DFT-HSE06 gives H interstitial in low-density amorphous InGaZnO4 (5.53 g/cm³) (mean over 3 sites with 1 Ga around the site, Fermi level at the conduction band minimum, against ½H2) (remark: a learned potential made the glass; not checked against measurements) a formation energy (charge -1, counting only the hydride at -1) of 1.04 eV. ωB97X-D3(BJ) predicts that the transition state of the gas-phase reaction Hf(CH3)2Cp2 + Si(OH)(NH2)3 → Hf(OSi(NH2)3)(CH3)Cp2 + CH4 (singlet path; second reactant: a molecular model of a silanol on nitride; surface modeled: silicon nitride) has a magnitude of the imaginary frequency of 648 cm-1, a Hf-H distance (additional bond between the two reactants) of 2.17 Å, a Hf-H Mayer bond order (additional bond between the two reactants) of 0.16 and a total Hirshfeld charge on the first reactant's atoms of 0.02 e. PBE0-D3(BJ)//ωB97X-D3(BJ) gives gaseous Nb(NtBu)(NEt2) (name: (tert-butylimido)(diethylamido)niobium) (remark: not checked against measurements; a ground state's spin is unsure) a vertical ionization energy of 6.14 eV, an adiabatic ionization energy (the cation is rearranged) of 5.28 eV, a vertical electron affinity of 0.48 eV, an adiabatic electron affinity of 0.60 eV and an anion vertical detachment energy of 0.71 eV. PBEsol ΔSCF on r²SCAN+rVV10 geometries gives a surface Ru atom (bonded to 9 Ru, and to 2 C of the adsorbate; 1.1 Å below the adsorbate-free surface's top heavy atom; one of 2 alike) beside the adsorbed product of the step RuCp2 → Ru(C5H5)* + C5H5* on Ru(0001), with a quarter layer of O in hcp hollows (2×2) (coverage 0.99 per nm²) (remark: its lab check passed, but had no case like this; the product may have lower forms) a core-level Ru 3d5/2 binding energy (from the Fermi level, calibrated to one measured line) of 279.82 eV and a core-level Ru 3d5/2 binding-energy shift (relative to the substrate's own line) of -0.17 eV. ωB97M-V//ωB97X-D3(BJ) gives the gas-phase ionizing electron–InCl2(NC4H8) collision yielding InCl2 + NC4H8⁺ + 2e (fragment ion rearranged) (ligand: pyrrolidino) (remark: not checked against measurements) a thermochemical threshold energy at 0 K of 7.51 eV. DFT-HSE06 gives wurtzite GaN co-doped with Li (12.5% of cation sites) and Ti (25% of cation sites) (stress-free, Ga30Ti12Li6N48 SQS supercell, one configuration, monodomain) (remark: not checked against measurements; functionals disagree widely) a piezoelectric constant e33 of 0.91 C/m². transition-state theory on rev-vdW-DF2//r²SCAN+rVV10 predicts that (ethylcyclopentadienyl)(pyrrolyl)ruthenium adsorbed on a full inhibitor layer of acetic acid (bound by AcOH + OH* → C2H3O2* + H2O; 0.7 per nm²) on methylated amorphous SiO2 (a model of SiOCH), with 2.8 Si-CH3 and 1.4 OH per nm² (1.45 nm² cell, gas at 10 Pa) (remark: not checked against measurements; one patch of a glass that a learned potential made; the slab may have a lower form; with estimated vibrations) has a log10 of the equilibrium fractional coverage by the intact molecule, ignoring reactions (250 °C) of -9.2. rev-vdW-DF2 gives an ordered monolayer of the carboxylic acid C12H25NO2 (R-COOH → RCOO* + ½ H2, R = 11-aminoundecyl) on bare Cu(111) substrate (4.55 × 10¹⁴ molecules/cm², 1 per cell) a number of gauche bonds in the tails of 0 per cell, a mean number of bonds to the surface of 2 per molecule and a mean bond length from the molecule's O to the surface's Cu of 1.99 Å. HSE06 ΔSCF on r²SCAN geometries gives an O atom (neighbours Ga at 1.90 Å (which has 4 O), Zn at 2.11 Å (4 O), In at 2.25 Å (5 O), In at 2.26 Å (6 O); 2.52 Å from the defect) at an O vacancy holding one H (charge -1; as H on metal; the missing O was bonded to 2 In, 1 Ga and 1 Zn; nearest metals Zn at 1.9 Å, Ga at 2.0 Å, In at 2.1 Å, In at 2.4 Å and Ga at 3.4 Å) in amorphous In-Ga-Zn oxide (In:Ga:Zn = 3:1:2) (remark: not checked against measurements; a learned potential made the glass; it may ionize in a larger cell; metals trap two of the electrons, and in HSE06 such forms are almost never as stable as charge +1; without the cell's charged background, about 0.2 eV higher per unit of positive charge) a core-level O 1s binding-energy shift (relative to its element's mean in the defect-free film) of 0.71 eV. r²SCAN ΔSCF on r²SCAN+rVV10 geometries gives a C atom (bonded to 3 H and O) of intact adsorbed MeOH on amorphous HfO2 bearing 6.7 OH groups per square nanometer (coverage = 0.84/nm2) (remark: not checked against measurements; one small patch, and a learned potential made the glass) a core-level C 1s binding-energy shift (relative to C bonded to 3 H and O in gaseous MeOH) of -1.25 eV, an initial-state part of the C 1s shift (relative to C bonded to 3 H and O in gaseous MeOH) of 0.26 eV and a final-state (screening) part of the C 1s shift (relative to C bonded to 3 H and O in gaseous MeOH) of -1.51 eV. LAK on r²SCAN geometries gives a Ga atom (bonded to 5 O; to 4 O without the defect; 3.52 Å from the defect) at an O vacancy holding two H (charge +2; as one H on metal and a hydroxyl; the missing O was bonded to 4 In; nearest metals In at 2.1 Å, In at 2.3 Å, In at 2.6 Å, In at 2.6 Å and In at 3.3 Å) in amorphous In-Ga-Zn oxide (In:Ga:Zn = 4:2:3) (remark: such values missed their lab check; a learned potential made the glass) a quadrupole coupling C_Q of ⁷¹Ga of -22.5 MHz. HSE06 (partly with r²SCAN force constants) + T-matrix gives Sb replacing Ga in zincblende GaAs (F-43m, cubic) (+1 charge state with 1 unpaired e⁻) (remark: not checked against measurements; the defect's scattering is probably a little low; a weak resonance can come from the cell's size; leaves out scattering by the defect's spin or reorientation; from a small supercell, whose images affect the defect strongly) a resonant phonon-scattering frequency of 1.4 THz. ωB97M-V//ωB97X-D3(BJ) gives the gas-phase dissociation MoO2Cl2(SMe2) → MoO2Cl2 + Me2S (remark: not checked against measurements) a bond dissociation energy at 0 K of 0.55 eV. RPBE//rev-vdW-DF2 gives the surface reaction CH3CH2CHC_ads → CH2CH2CHC_ads + H_ads on single-crystal Rh(211) an activation barrier from the adsorbed reactant of 0.75 eV. rev-vdW-DF2 with spin-orbit coupling gives a 5-layer stack of WS2 in AbA CaC AbA BcB CbC stacking (sites labeled bottom to top, uppercase for anions and lowercase for cations) (remark: not checked against measurements) a conduction band minimum relative to the vacuum above (at 0.53 of the way from Γ to K) of -4.464 eV, a share of the conduction band minimum on layer 1 from the bottom of 15 %, a share of the conduction band minimum on layer 2 from the bottom of 45 %, a share of the conduction band minimum on layer 3 from the bottom of 29 %, a share of the conduction band minimum on layer 4 from the bottom of 10 % and a share of the conduction band minimum on layer 5 from the bottom of 2 %. ωB97X-D3(BJ) predicts that gaseous AsBr3⁺ (doublet, cation of: arsenic tribromide) has a zero-point energy of 0.084 eV. DFT (LDA) gives polar orthorhombic (Pca21) Hf0.5Zr0.5O2 with W on 6.25% of the cation sites and compensating vacancies on 3.12% of the cation sites (stress-free, one quasi-random Zr15Hf14W2O64 cell, single domain, axis 1 the long one and 3 along the polarization as counted from fluorite) (remark: not checked against measurements) a piezoelectric constant d33 of -3.1 pm/V, a piezoelectric constant d31 of -2.2 pm/V, a piezoelectric constant d32 of -1.7 pm/V, a piezoelectric constant d15 of -2.1 pm/V, a piezoelectric constant d24 of 7.4 pm/V and a piezoelectric constant d33,f of a clamped film (along c) of -4.46 pm/V. DFT-HSE06 gives interstitial F next to interstitial H in wurtzite GaN (P63mc) (charge +1, spin 1/2, about C1 symmetry, nucleus: H with 1 N at 1.02 Å, part of the defect, 1.02 Å from the atom with the most spin) (remark: a lower, rearranged state exists) an isotropic ¹H hyperfine coupling a of -51.7 MHz, an axial ¹H hyperfine coupling b (A∥ = a + 2b) of 27.9 MHz, a net spin on the atom (in its Voronoi cell) of 0.047 electrons, a net s spin on the atom (in its PAW sphere) of -0.012 electrons and a net p spin on the atom (in its PAW sphere) of 0.008 electrons. scalar-relativistic ωB97M-V gives the Al + Br system (two neutral atoms in free space) (energies in the center-of-mass system, collision at zero impact parameter, lowest state found) (remark: not checked against measurements) a distance of closest approach (at 1 eV) of 1.671 Å, a distance of closest approach (at 3 eV) of 1.610 Å, a distance of closest approach (at 10 eV) of 1.466 Å, a distance of closest approach (at 30 eV) of 1.254 Å, a distance of closest approach (at 100 eV) of 0.955 Å and a distance of closest approach (at 300 eV) of 0.710 Å. CCSD(T)//PBE0-D3(BJ) gives the gas-phase reaction Hf(NMe2)2(OH)2 → Hf(NMe2)2(OH) + OH (remark: not checked against measurements) a bond dissociation enthalpy at 298 K of 550.6 kJ/mol. HSE06 on r²SCAN+rVV10 geometries gives (Al, Li) co-doped anatase TiO2 (2 Al_Ti + 2 Li_i in 8 f.u.) (most stable ordering identified (P-4m2), optimized at zero stress) (remark: not checked against measurements) a calculated band gap of 3.47 eV. r²SCAN + Boltzmann transport with a constant mean free path predicts that TiAl3-type Pd3Ta (r²SCAN geometry) (remark: not checked against measurements) has a transverse orbital magnetoresistance Δρ/ρ (averaged over three axes, with field times mean free path at 100 T nm) of 0.26 %, a transverse orbital magnetoresistance Δρ/ρ (averaged over three axes, with field times mean free path at 1000 T nm) of 15 %, a longitudinal orbital magnetoresistance Δρ/ρ (averaged over three axes, with field times mean free path at 100 T nm) of 0.19 % and a longitudinal orbital magnetoresistance Δρ/ρ (averaged over three axes, with field times mean free path at 1000 T nm) of 13 %. transition-state theory on r²SCAN+rVV10 gives Mo(CO)6 adsorbed on a full inhibitor layer of benzaldehyde (bound by benzaldehyde → C7H5O* + ½ H2; 2.0 per nm²), less one molecule per cell, on clean tungsten (110) surface (1.48 nm² of surface per supercell) (remark: not checked against measurements; the adsorbed molecule has taken so much charge that it has all but reacted; with estimated vibrations) a Arrhenius activation energy of molecular desorption (250 °C) of 5.43 eV, a log10 of the prefactor of molecular desorption in s⁻¹ (250 °C) of 19.5, a log10 of the rate constant of molecular desorption in s⁻¹ (150 °C) of -45.2, a log10 of the rate constant of molecular desorption in s⁻¹ (250 °C) of -32.8 and a log10 of the rate constant of molecular desorption in s⁻¹ (350 °C) of -24.4. DFT-HSE06 predicts that the complex formed by the Si vacancy and an O-on-N antisite defect in sinoite (Si2N2O) (charge 0, spin 1/2, about C1 symmetry, nucleus: N with 1 N at 1.39 Å and 2 Si at 1.85 to 1.93 Å, with the most spin) has a net p spin on the atom (in its PAW sphere) of 0.369 electrons.